Computed values

Q: What does ωB97X-D3(BJ) give for the reactant complex of the gas-phase ligand exchange Mo(CH2CHCH2)Cp(CO)2 + AlCl3 → MoCpCl(CO)2 + Al(CH2CHCH2)Cl2 (singlet)?
A: The ΔS with respect to the free reactants at 298 K and 1 bar is -171.6 J/(mol K), the O–Al bond length (additional bond between the reactants) is 1.90 angstrom, the Mayer bond order of the additional O–Al bond between the two reactants is 0.58 and the net Hirshfeld charge on the first reactant moiety is 0.32 e.

Task: estimate the ωB97M-V//r²SCAN+rVV10 result for the reaction Zn* + 2 F* + pyridine(g) → Zn vacancy + ZnF2(py)(g) (py = pyridine) at a top Zn atom (originally bonded to 5 F) on ZnF2(110) (1.65 nm² cell) (remark: not checked against measurements).
Answer: overall reaction energy per atom removed 2.71 eV

Task: estimate the r²SCAN result for an O vacancy in an W(110)/monoclinic HfO2(010)/W(110) stack (6.3 Å from the electrode's outer plane at interface 1, in the monoclinic HfO2, at a site bonded to 3 Hf, 9.4×10¹³ per cm²) (remark: one site in one model; another charge is nearly as low).
Answer: defect charge state with EF aligned to the electrode Fermi level 1 e, number of electrons transferred from the defect to the electrode (Bader) 0.24 and shortest Hf···Hf distance across the vacancy site 3.43 angstrom

Q: What does r²SCAN give for layered hexagonal (held flat) GaN with Sc on 33.3% of the cation sites (clamped to the wurtzite phase's (0001) plane at -2% biaxial strain, one quasi-random Ga32Sc16N48 cell) (remark: not checked against measurements)?
A: The unit-cell parameter a is 3.238 angstrom and the lattice parameter c is 5.131 angstrom.

Task: estimate the rev-vdW-DF2 result for substitutional P at a lattice site 2.2 Å below the stepped Rh(211) surface (remark: this method missed its lab check on pure metals).
Answer: substitutional impurity formation energy (μ_P set by gaseous PH3 minus 3/2 H2, μ_Rh by bulk solid Rh) -0.84 eV and energy of segregation from the corresponding site 4.5 Å deep to this site (negative if favorable) -0.47 eV

Q: What does CCSD(T)//ωB97X-D3(BJ) give for the gas-phase dissociative ionization e⁻ + α-terpinene → C7H9⁺ (SMILES CC1=CC=[C]CC1) + iPr + 2 e⁻ (parent molecule: 1-isopropyl-4-methyl-1,3-cyclohexadiene) (remark: a ground state's spin is unsure)?
A: The thermochemical onset at 0 K is 11.77 eV.

Q: What does HISS + transition-state theory with r²SCAN prefactors give for H_i in amorphous InGaZnO4 with a low mass density of 4.75 g/cm³ (168-atom sample no. 1) (remark: a learned potential made the glass; the activation energy is too high, to judge by measurements)?
A: The base-10 logarithm of the defect diffusivity in cm²/s at 100 °C in the +1 charge state is -16.4, the base-10 logarithm of the defect diffusivity in cm²/s at 200 °C in the +1 charge state is -13.4, the base-10 logarithm of the defect diffusivity in cm²/s at 300 °C in the +1 charge state is -11.4 and the base-10 logarithm of the defect diffusivity in cm²/s at 400 °C in the +1 charge state is -10.1.

Q: What does r²SCAN+rVV10 give for CH4 on (2×1) Si0.5Ge0.5(100) with the dimer dangling bonds saturated by hydrogen, one H per dimer atom (coverage 0.82 per nm², intact) (remark: not checked against measurements; one random arrangement of the alloy)?
A: The energy of adsorption, negative when adsorption is favorable is -0.13 eV.

Task: estimate the transition-state theory on HSE06-D3(BJ)//r²SCAN+rVV10 result for the reaction [C5H9O2]* + MoCl5 → Cl* + [C5H9O2]MoCl4 at a full inhibitor layer of pivalic acid (bound by tBuCOOH + OH* → C5H9O2* + H2O; 2.8 per nm²) on amorphous SiO2 film surface with an areal OH density of 4.1/nm² (1.45 nm² cell, gas at 10 Pa) (remark: not checked against measurements; an unconfirmed saddle; one patch of a glass that a learned potential made; the slab has a lower form; with estimated vibrations).
Answer: Arrhenius activation energy for reaction from the adsorbed state (400 °C) 1.12 eV, log10[k(400 °C)/s⁻¹] for the adsorbed precursor state reacting 4.8, log10 of the reverse rate constant in s⁻¹ at 400 °C 6.3 and base-10 logarithm of the reactive sticking coefficient, 400 °C -6.0

Q: What does LDA give for polar orthorhombic (Pca21) ZrO2 with Lu on 6.25% of the cation sites and compensating vacancies on 1.56% of the O sites (stress-free, one quasi-random Zr30Lu2O63 cell, uniform polarization reversal through the tetragonal structure) (remark: not checked against measurements)?
A: The ferroelectric switching barrier is 25.7 meV per formula unit, the energy difference between the reversed and initial states at fixed dopant positions is 7.7 meV per formula unit and the spontaneous polarisation along c, taken as half the switched charge is 51.2 μC cm⁻².

Task: estimate the B3LYP-D4/C-PCM with no outer waters result for aqueous [La(C2H3O2)(H2O)8]²⁺ (tricapped trigonal prismatic, singlet, ligand bound by 1 carboxyl O; ligand, in any protonation state: acetate).
Answer: highest vibrational wavenumber in the harmonic approximation 3842 cm⁻¹

Task: estimate the r²SCAN+rVV10 result for the reaction HfCp(NMe2)3 → Hf(C5H5)(NMe2)2* + NMe2* (HfCp(NMe2)3 = (cyclopentadienyl)tris(dimethylamido)hafnium) at a full inhibitor layer of trimethylamine (bound by NMe3 → C3H8N* + ½ H2; 3.2 per nm²), less one molecule per cell, on clean Ru(0001) (1.57 nm² cell) (remark: not checked against measurements; the inhibitors move aside, over an unknown barrier).
Answer: reaction energy before product desorption, relative to the separated reactants 0.68 eV